crystal  symmetry  case  functional  remark  result
gallium zinc oxide (amorphous, 1 Ga per 1 Zn)  -  Ga atom (bonded to 4 O at 1.80 to 1.86 Å) (the higher in coupling of 2 such), pristine, quenched model 1  HSE06 on r2SCAN geometries  such values missed their lab check; a learned potential made the glass; the sign means little, as η is near 1  quadrupole coupling C_Q of ⁷¹Ga 14.4 MHz
CaCoSi  #129  r2SCAN-relaxed structure  LAK  without dispersion, so weakly bound layers or chains may lie too far apart  product ρλ of resistivity and mean free path (constant mean free path, along a) 18.2 ×10⁻¹⁶ Ω m²; product ρλ of resistivity and mean free path (constant mean free path, along c) 14.4 ×10⁻¹⁶ Ω m²; product ρλ of resistivity and mean free path (constant mean free path, from the conductivity's mean over directions) 16.8 ×10⁻¹⁶ Ω m²
the aqueous cleavage of the Ge-O bond of Ge(OH)2F-OGe(OH)3 (a cluster model of GeO2) by HF2⁻  -  3 further explicit waters, etchant at 1 mol/L, an alternative to the lowest path found, associative path  r2SCAN-D4/SMD//B3LYP-D4  this method missed its lab check  Gibbs energy barrier at 25 °C (largest rise from the reactants or any minimum reached first) 39.2 kJ/mol
an O vacancy with added 2 H near the interface of amorphous Al2O3 on amorphous InGa3Zn2O8  -  2.6 Å into the amorphous InGa3Zn2O8 from interface 1  HISS  one site in one model; shallow levels aren't counted; the passivant doesn't stay bonded at the defect; includes a wider rearrangement of the stack; its depth differs with its charge  stable charge with the Fermi level at the VBM of amorphous InGa3Zn2O8 4 e; stable charge with the Fermi level at the CBM of amorphous InGa3Zn2O8 2 e
a-InGaZnO (In:Ga:Zn = 2:1:1)  -  11 non-hydroxyl O atoms (those within 4 Å of the defect) at interstitial H (charge -1; as a hydroxyl; nearest metals In at 2.6 Å, In at 2.7 Å, Zn at 2.8 Å, Ga at 2.8 Å and Zn at 3.2 Å)  r2SCAN  not checked against measurements; a learned potential made the glass; it may ionize in a larger cell; metals trap two of the electrons, and in HSE06 such forms are almost never as stable as charge +1; without the cell's charged background, about 0.2 eV higher per unit of positive charge  mean initial-state O 1s binding-energy shift (relative to the same atoms without the defect) -0.06 eV
reaction Sn(NCO)4(g) + e⁻ → Sn(NCO)3⁺(g) + NCO⁻(g) + e⁻  -  -  PBE0-D3(BJ)//ωB97X-D3(BJ)  not checked against measurements  thermochemical threshold energy at 0 K 8.65 eV
unsupported MgO(210) film (NaCl structure, Fm-3m, 16 cation layers)  -  zero adsorbate coverage  r2SCAN+rVV10  the same calculation in HSE06 missed its lab check; the k-mesh can miss a band edge  ionisation energy (from the bulk band edge, mean of both faces) 5.61 eV
surface reaction CH2CH(a) → CH2C(a) + H(a) on the Si termination of TiSi(210) (unit cell axes b < c < a)  -  -  optB88-vdW//rev-vdW-DF2  not checked against measurements  reaction energy (each species adsorbed separately) 0.31 eV